DFT results

A neutral O vacancy (next to 1 Mo and 1 Nb) in VNbMo2O10 (space group P4mm) (28-atom cell, from the pure elements) was studied in HSE06 (remark: doubtful: it includes the strain energy of another functional's geometry), where its formation energy equals 4.68 eV.

Within PBEsol, a neutral O vacancy (site 6 of 6) in ScZn3AlO6 (space group R3m) (33-atom cell, from the pure elements) is found to have a formation energy of 5.52 eV.

A neutral tellurium monovacancy (V_Te) (site 2 of 2) in Hf5 S2 Se6 Te2 (space group P3m1, #156) (vs. pure elements, 45 atoms/cell) was studied in SevenNet-0 (machine-learned potential) (remark: doubtful: it includes the strain energy of another functional's geometry), where its formation energy equals 2.02 eV.

A neutral Ge-on-Hf antisite in HfRhGe (space group P31m) (27-atom cell, from the pure elements) was studied in MACE-MPA-0 (machine-learned potential), where its formation energy equals 2.46 eV.